Simulation summary

Within HSE06, a Ga atom (bonded to 3 O at 1.80 to 1.83 Å and 1 N at 1.98 Å; 1.2 Å into the amorphous SiO2 from the interface at the N face (000-1) of Al0.25Ga0.75N) in a stack of SiO2 on the polar faces of Al0.25Ga0.75N (remark: one small model of the interface) is found to have an IAO partial charge on Ga in the ground state of 1.14 e.
Within HSE06, a Ga atom (bonded to 4 O at 1.83 to 1.95 Å; 2.5 Å from the defect's centre; 5.1 Å into the amorphous InGa3Zn2O8 from the interface) at an O vacancy (charge 0; 4.1 Å into the amorphous InGa3Zn2O8 from the interface) in a stack of a-HfO2/a-InGa3Zn2O8 stack (remark: one small model of the interface; includes a wider rearrangement of the stack) is found to have an IAO partial charge on Ga in the ground state of 1.03 e.
Within HSE06, a Ga atom (bonded to 1 H at 1.53 Å and 3 N at 1.96 to 1.99 Å; 0.7 Å into the GaN from the interface at the Ga face (0001) of GaN) in a stack of GaN capped with SiO2 on its polar surfaces (remark: one small model of the interface) is found to have an IAO partial charge on Ga in the ground state of 0.66 e.
Within HSE06, a Ga atom (bonded to 4 P at 2.39 Å; 7.8 Å into the In0.5Ga0.5P from the interface) in a stack of In0.5Ga0.5P coherently grown on (001)-oriented GaAs (remark: one small model of the interface; the alloy is an ordered stand-in) is found to have an IAO partial charge on Ga in the ground state of 0.16 e.